Simulation summary

With r2SCAN+D3(BJ)-ATM, we obtain for a neutral vacancy on the sulfur sublattice (VS) (6-fold site) in ikunolite (Bi$_{4}$S$_{3}$) (28-atom cell) an electronic density of states near the Fermi level (within about 0.4 eV) of 0.254 states/eV per atom.
Calculations on a neutral vacancy on the gallium sublattice (VGa) (12-fold site) in Ga$_{5}$FeZr [P4/mmm, #123] (28-atom cell) with HSE06 yield an electronic density of states near the Fermi level (within about 0.4 eV) of 0.298 states/eV per atom.
Calculations on C substituting for B in MoAlB4 [Immm] (1 in 16) with PBEsol yield an electronic density of states near the Fermi level (within about 0.4 eV) of 0.287 states/eV per atom.
Calculations on a neutral Pd vacancy (site 2 of 5) in ScPd14Ag [P4/mmm] (32-atom cell) with r2SCAN yield an electronic density of states near the Fermi level (within about 0.4 eV) of 1.104 states/eV per atom.
With HSE06, we obtain for Bi$_{2}$AuZr$_{6}$ [P31m, #157] an electronic density of states near the Fermi level (within about 0.4 eV) of 0.515 states/eV per atom.
With rMS-RPBEl, we obtain for the neutral gold self-interstitial (Au$_\text{i}$) in Au$_{10}$CaBa [Pmmm, #47] (24-atom cell) an electronic density of states near the Fermi level (within about 0.4 eV) of 0.336 states/eV per atom.
Calculations on tantalum replacing hafnium (TaHf) in Ti$_{3}$Hf$_{3}$GeSi$_{2}$ [P31m, #157] (1 in 9) with optB88-vdW yield an electronic density of states near the Fermi level (within about 0.4 eV) of 0.630 states/eV per atom.
With BEEF-vdW, we obtain for Ru substituting for Ir (site 2 of 4) in La3Ir8In [Cm] (1 in 24) an electronic density of states near the Fermi level (within about 0.4 eV) of 0.917 states/eV per atom.
With HSE06, we obtain for a neutral vacancy on the tantalum sublattice (VTa) (site 1 of 2) in Nb$_{2}$Ta$_{2}$Ti$_{3}$N$_{7}$ [Cm, #8] (42-atom cell) an electronic density of states near the Fermi level (within about 0.4 eV) of 0.287 states/eV per atom.
Calculations on Sn$_{3}$La$_{4}$ [I$\bar{4}$3d, #220] with optB86b-vdW yield an electronic density of states near the Fermi level (within about 0.4 eV) of 0.674 states/eV per atom.
Calculations on lithium replacing vanadium (Li$_\text{V}$) in D022 vanadium trialuminide (1 in 9) with r2SCAN+SOC yield an electronic density of states near the Fermi level (within about 0.4 eV) of 0.257 states/eV per atom.
Calculations on a neutral vacancy on the molybdenum sublattice (VMo) (site 3 of 4) in Mo$_{4}$C$_{3}$ [R3m, #160] (28-atom cell) with LDA yield an electronic density of states near the Fermi level (within about 0.4 eV) of 0.578 states/eV per atom.